First-principles data

Task: estimate the r2SCAN result for CaCu3Ga2Sb2O12 (Pn-3, #201) (at T = 300 K).
Answer: phonon frequency below which 50% of the heat is carried 77 cm⁻¹ and phonon frequency below which 90% of the heat is carried 174 cm⁻¹

Task: estimate the r2SCAN result for ZrGe2 (Cmcm, #63) (at T = 300 K).
Answer: phonon frequency below which 50% of the heat is carried 113 cm⁻¹ and phonon frequency below which 90% of the heat is carried 171 cm⁻¹

Q: What does r2SCAN give for Sr2Bi2O5 (P21/c, #14)?
A: The formation energy from the elements is -2.11 eV atom⁻¹.

Q: What does HSE06+SOC give for n-type carriers in AgNO3 (R3c, #161)?
A: The Seebeck coefficient α for a doping density of 1e+18/cm³ at 900 K is -710 uV/K, the Seebeck coefficient α for a doping density of 1e+19/cm³ at 900 K is -512 uV/K, the Seebeck coefficient α for a doping density of 1e+20/cm³ at 900 K is -316 uV/K and the Seebeck coefficient α for a doping density of 1e+21/cm³ at 900 K is -136 uV/K.

Q: What does r2SCAN+rVV10 give for Cs3BP2 (C2/c, #15) (at T = 300 K)?
A: The median mean free path of heat carriers is 17 nm, the median group speed of heat-conducting phonon modes is 1.4 km/s and the median phonon lifetime (heat-carrying modes) is 11 ps.

Q: What does r2SCAN+SOC give for n-type carriers in PbZrO3 (Pba2, #32)?
A: The Seebeck coefficient α for a doping density of 1e+18/cm³ at 600 K is -571 uV/K, the Seebeck coefficient α for a doping density of 1e+19/cm³ at 600 K is -374 uV/K, the Seebeck coefficient α for a doping density of 1e+20/cm³ at 600 K is -188 uV/K and the Seebeck coefficient α for a doping density of 1e+21/cm³ at 600 K is -53 uV/K.

Q: What does r2SCAN+rVV10 give for PdO2 (P63mc) (at 600 K)?
A: The grain-interior phonon thermal conductivity parallel to a at 100 nm grain size is 72 W m⁻¹ K⁻¹, the b-axis κ_ph within one 100 nm crystallite is 72 W m⁻¹ K⁻¹ and the κ_L ∥ c (within one 100 nm grain) is 1.6 W m⁻¹ K⁻¹.

Q: What does r2SCAN+rVV10 give for MgPTe3 (C2/m, #12) (at T = 600 K)?
A: The lattice thermal conductivity (κ_l) along [100] is 1.5 W m⁻¹ K⁻¹, the lattice thermal conductivity κ_l in the b direction is 1.4 W m⁻¹ K⁻¹ and the κ_lat (c axis) is 0.43 W m⁻¹ K⁻¹.

Q: What does r2SCAN give for La2MgPdO6 (R-3, #148)?
A: The upper limit of the phonon spectrum is 697 cm⁻¹, the maximum longitudinal phonon frequency at the Gamma point is 694 cm⁻¹, the mean vibrational frequency is 328 cm⁻¹, the T_D derived from the average phonon frequency is 629 K, the largest phonon DOS gap is 68 cm⁻¹ and the zero-point energy (ZPE) is 60.9 meV per atom.

Task: estimate the r2SCAN+rVV10 result for In2Te5 (I4/m, #87).
Answer: square root of the per-axis mean-square displacement (MSD) of In at 0 K 0.044 angstrom and square root of the per-axis mean-square displacement (MSD) of Te at 0 K 0.043 angstrom

Q: What does r2SCAN+SOC give for n-type carriers in arsenopyrite (FeAsS) (remark: The undoped crystal's own electrons and holes change the coefficient by 10 μV/K or more up to 10¹⁸ per cm³ at 600 K and up to 10¹⁹ at 900 K, and the second set's often at heavier doping and lower temperature too. Those values hang on the gap, and on giving electrons and holes the same relaxation time. r2SCAN usually makes a gap too narrow)?
A: The Seebeck coefficient α for a doping density of 1e+18/cm³ at 300 K is -631 uV/K, the Seebeck coefficient α for a doping density of 1e+19/cm³ at 300 K is -433 uV/K, the Seebeck coefficient α for a doping density of 1e+20/cm³ at 300 K is -243 uV/K and the Seebeck coefficient α for a doping density of 1e+21/cm³ at 300 K is -106 uV/K.

Task: estimate the r2SCAN+SOC result for SiAsS (P-1).
Answer: intrinsic thermopower at 900 K with a scattering rate proportional to the density of states -179 uV/K